{"compound": "CsCl-type PrCd(110)/cubic BP(110) interface", "method": "r2SCAN+rVV10 with HSE06 band edges", "remark": "this method failed a lab check: a barrier's change between two metals on one substrate; 4f levels left out", "φBn [eV]": 1.30, "φBp [eV]": 0.649}
{"compound": "HfGe2/InAs(001) stack", "method": "r2SCAN with HSE06 band edges", "remark": "this method failed a lab check: a barrier's change between two contacts on one III–V crystal; this method failed a lab check: a barrier's change between two nitrides or other such compounds on Si or Ge", "φBn [eV]": -0.323, "φBp [eV]": 0.572}
{"compound": "P4/nmm TaMoN(001) on F-43m TbNiSb(110)", "method": "r2SCAN+rVV10 with HSE06 band edges", "remark": "this method failed a lab check: a barrier's change between two metals on one substrate; 4f levels left out", "φBn [eV]": 0.396, "φBp [eV]": 0.0512}
{"compound": "Cmcm TaB(010) on Fm-3m KCl(100)", "method": "r2SCAN+rVV10 with HSE06 band edges", "remark": "this method failed a lab check: a barrier's change between two metals on one substrate", "φBn [eV]": 1.48, "φBp [eV]": 5.12}
{"compound": "fcc Cu(110)/cubic SrO(100) interface, fit 2", "method": "r2SCAN+rVV10 with HSE06 band edges", "remark": "this method failed a lab check: a barrier's change between two metals on one substrate", "φBn [eV]": 1.45, "φBp [eV]": 3.32}
{"compound": "CoAl/GaAs(110) stack", "measured": "CoAl on GaAs: Schottky barrier for electrons = 0.76 eV (n-type)", "method": "r2SCAN with HSE06 band edges", "remark": "this method failed a lab check: a barrier's change between two contacts on one III–V crystal; this method failed a lab check: a barrier's change between two nitrides or other such compounds on Si or Ge", "φBn [eV]": 0.491, "φBp [eV]": 0.735}
{"compound": "NaCl-type ErAs(100)/cubic CaSe(100) interface, fit 2", "method": "r2SCAN+rVV10 with HSE06 band edges", "remark": "this method failed a lab check: a barrier's change between two metals on one substrate; 4f levels left out", "φBn [eV]": 1.48, "φBp [eV]": 1.36}
{"compound": "cubic LuMg(110)/perovskite NdGaO3(100) interface", "method": "r2SCAN+rVV10 with HSE06 band edges", "remark": "this method failed a lab check: a barrier's change between two metals on one substrate; 4f levels left out", "φBn [eV]": 1.38, "φBp [eV]": 4.30}
{"compound": "face-centered cubic Ag(111)/ferroelectric orthorhombic ZrO2(110) interface, fit 3", "method": "r2SCAN+rVV10 with HSE06 band edges", "remark": "this method failed a lab check: a barrier's change between two metals on one substrate", "φBn [eV]": 2.08, "φBp [eV]": 3.43}
{"compound": "hexagonal Ru(0001)/monoclinic Te2O5(001) interface", "method": "r2SCAN+rVV10 with HSE06 band edges", "remark": "this method failed a lab check: a barrier's change between two metals on one substrate", "φBn [eV]": 0.981, "φBp [eV]": 2.35}
{"compound": "Al-ended LiAlO2(101) covered by Tl(0001)", "method": "r2SCAN+rVV10 with HSE06 band edges", "φBn [eV]": 2.77}
{"compound": "Fm-3m Pt(111) on P63/mmc YSF(0001), fit 2", "method": "r2SCAN+rVV10 with HSE06 band edges", "remark": "this method failed a lab check: a barrier's change between two metals on one substrate", "φBn [eV]": 1.81, "φBp [eV]": 1.73}
{"compound": "hexagonal YCu5(0001)/trigonal BaMg2Bi2(0001) interface", "method": "r2SCAN+rVV10 with HSE06 band edges", "remark": "this method failed a lab check: a barrier's change between two metals on one substrate", "φBn [eV]": 0.478}
{"compound": "L21 Co2FeGa(100)/1:2 ordered perovskite Ba3MgNb2O9(01-11) interface", "method": "r2SCAN+rVV10 with HSE06 band edges", "remark": "this method failed a lab check: a barrier's change between two metals on one substrate", "φBn [eV]": 1.08, "φBp [eV]": 3.18}
{"compound": "trigonal Sb2Te(0001)/orthorhombic InGaN2(010) [wurtzite (10-10)] interface", "method": "r2SCAN+rVV10 with HSE06 band edges", "remark": "this method failed a lab check: a barrier's change between two metals on one substrate", "φBn [eV]": 0.149, "φBp [eV]": 1.45}
{"compound": "Cr on Ge(001)", "method": "r2SCAN with HSE06 band edges", "φBn [eV]": 0.696, "φBp [eV]": -0.0435}
{"compound": "monolayer SnSe on Au(111)", "method": "r2SCAN+rVV10 with HSE06 band edges", "remark": "this method failed a lab check: a barrier's change between two contacts, against spectra", "φBn [eV]": 1.06, "φBp [eV]": 0.482}
{"compound": "tetragonal ZrSiS(001)/rhombohedral InSe(0001) interface", "method": "r2SCAN+rVV10 with HSE06 band edges", "remark": "this method failed a lab check: a barrier's change between two metals on one substrate", "φBn [eV]": 0.227, "φBp [eV]": 0.897}
{"compound": "delafossite PtCoO2(01-12)/orthorhombic LaOS(110) interface", "method": "r2SCAN+rVV10 with HSE06 band edges", "remark": "this method failed a lab check: a barrier's change between two metals on one substrate", "φBn [eV]": 2.11, "φBp [eV]": 0.403}
{"compound": "P-6m2 TaN(10-11) on R-3m LaCuO2(01-12)", "method": "r2SCAN+rVV10 with HSE06 band edges", "remark": "this method failed a lab check: a barrier's change between two metals on one substrate", "φBn [eV]": 0.693, "φBp [eV]": 3.12}
{"compound": "I4/mmm Mn3Ga(112) on Pnma YAlO3(110)", "method": "r2SCAN+rVV10 with HSE06 band edges", "remark": "this method failed a lab check: a barrier's change between two metals on one substrate", "φBn [eV]": 2.68, "φBp [eV]": 4.68}
{"compound": "α-Al(111)/monoclinic Al2Ge2O7(11-1) interface, fit 2", "method": "r2SCAN+rVV10 with HSE06 band edges", "remark": "this method failed a lab check: a barrier's change between two metals on one substrate", "φBn [eV]": 0.565, "φBp [eV]": 5.09}
{"compound": "hexagonal Mo2GaC(0001)/tetragonal ZrO2(101) interface, fit 2", "method": "r2SCAN+rVV10 with HSE06 band edges", "remark": "this method failed a lab check: a barrier's change between two metals on one substrate", "φBn [eV]": 1.90, "φBp [eV]": 3.79}
{"compound": "PdSi on Si(001)", "method": "r2SCAN with HSE06 band edges", "remark": "this method failed a lab check: a barrier's change between two nitrides or other such compounds on Si or Ge", "φBn [eV]": 0.626, "φBp [eV]": 0.493}
{"compound": "cubic ScAl3(100)/monoclinic HfSe3(001) interface", "method": "r2SCAN+rVV10 with HSE06 band edges", "remark": "this method failed a lab check: a barrier's change between two metals on one substrate", "φBn [eV]": 0.123, "φBp [eV]": 0.703}
{"compound": "Pmmn Cu3Sn(100) on Cmce KO(111)", "method": "r2SCAN+rVV10 with HSE06 band edges", "remark": "this method failed a lab check: a barrier's change between two metals on one substrate", "φBn [eV]": 3.30, "φBp [eV]": 0.937}
{"compound": "CrB-type NiB(010)/orthorhombic Ca2SnO4(111) interface", "method": "r2SCAN+rVV10 with HSE06 band edges", "remark": "this method failed a lab check: a barrier's change between two metals on one substrate", "φBn [eV]": 1.56, "φBp [eV]": 2.92}
{"compound": "orthorhombic Nb2C(011)/orthorhombic RuAs2(010) interface", "method": "r2SCAN+rVV10 with HSE06 band edges", "remark": "this method failed a lab check: a barrier's change between two metals on one substrate", "φBn [eV]": 0.0476, "φBp [eV]": 0.951}
{"compound": "β-gallia-type Ga2O3(010) covered by Os(0001)", "method": "r2SCAN+rVV10 with HSE06 band edges", "φBn [eV]": 1.13}
{"compound": "FeGe/Si(111) stack", "method": "r2SCAN with HSE06 band edges", "φBn [eV]": 0.457, "φBp [eV]": 0.662}
{"compound": "α-W(110)/triclinic HfZrO4(101) [baddeleyite (-101)] interface, fit 3", "method": "r2SCAN+rVV10 with HSE06 band edges", "remark": "this method failed a lab check: a barrier's change between two metals on one substrate", "φBn [eV]": 1.66, "φBp [eV]": 3.70}
{"compound": "CrB-type NiB(010)/cubic BAs(100) interface", "method": "r2SCAN+rVV10 with HSE06 band edges", "remark": "this method failed a lab check: a barrier's change between two metals on one substrate", "φBn [eV]": 1.50, "φBp [eV]": 0.258}